{"formula": "monoclinic Na₃WMo₂O₆", "sg": "C2/m, No. 12", "xc": "PBE", "polycrystalline shear modulus in the Voigt-Reuss-Hill approximation [GPa]": 89.91, "Young's modulus (Voigt–Reuss–Hill average) [GPa]": 224.5}
{"formula": "cubic CaRh₂O₄", "sg": "Fd-3m, No. 227", "xc": "HSE06@PBE", "computed band gap [eV]": 2.89}
{"formula": "HfZrN2", "sg": "I41/amd", "case": "(001) surface, 6.8 Å film", "xc": "PBE", "work function φ [eV]": 2.26}
{"formula": "trigonal La₂Pd₅Au₅", "sg": "P-3m1, No. 164", "case": "neutral Au vacancy (8-fold site), 36 atoms/cell", "xc": "PBE", "average outward displacement of the defect's nearest neighbors [Å]": -0.129, "largest displacement of a host atom [Å]": 0.234}
{"formula": "BaSrZrTiO6", "sg": "Pmmm", "xc": "r2SCAN", "m_e* [mₑ]": 0.66}
{"formula": "cubic tantalum(111) surface", "sg": "Im-3m, No. 229", "case": "22.0 Å thin film", "xc": "EAM (force field)", "E_surf [J/m^2]": 2.53, "measured": "Ta (Im-3m): mean surface energy = 2.5 J/m² (solid at melting point)"}
{"formula": "ε-Ti2N", "sg": "P42/mnm", "case": "(001) surface, 4.5 Å film", "xc": "r2SCAN", "remark": "doubtful: it includes the strain energy of another functional's geometry", "E_surf [J/m^2]": 2.86}
{"formula": "orthorhombic Fe₂PtPd(110) surface", "sg": "Pmmm, No. 47", "case": "4.3 Å thin film", "xc": "vdW-DF", "work function φ [eV]": 4.85}
{"formula": "Ta3CrTe7Se", "case": "sheet", "xc": "PBE", "magnetization M [μB per atom]": 0.11}
{"formula": "monoclinic WMoTe₄", "sg": "C2/m, No. 12", "case": "nanosheet, thickness 1 layer", "xc": "LDA", "electron affinity [eV]": 4.00}
{"formula": "orthorhombic LaSeBr", "sg": "Pnma, No. 62", "xc": "PET-MAD-S 1.6 (machine-learned potential)", "remark": "without LO-TO splitting", "highest Γ-point phonon frequency [1/cm]": 169}
{"formula": "AgCu₃O₂", "case": "(0001) slab, approximately 12 Å thick, indexed in the ordered unit cell, with Se on the outermost O sites", "xc": "HSEsol", "computed E_g^dir [eV]": 2.184}
{"formula": "YIn2N3", "sg": "Immm", "case": "(001) surface, 10.0 Å film", "xc": "r2SCAN", "remark": "doubtful: it includes the strain energy of another functional's geometry", "E_surf [J/m^2]": 2.27}
{"formula": "rhombohedral MnZnTe₂", "sg": "R3m, No. 160", "xc": "PBE", "remark": "not the ground state; doubtful: it includes the strain energy of another functional's geometry", "formation energy per atom [eV atom⁻¹]": -0.19}
{"formula": "hexagonal tantalum carbide", "sg": "P6₃mc, No. 186", "case": "Ga substitutional on Ta (site 2 of 2), on 1 of 16 sublattice sites", "xc": "PET-MAD-S 1.6 (machine-learned potential)", "energy of substitution [eV]": 1.84}
{"formula": "Bi3SbS2Te4", "sg": "Cm", "xc": "optB88-vdW", "computed band gap [eV]": 0.37}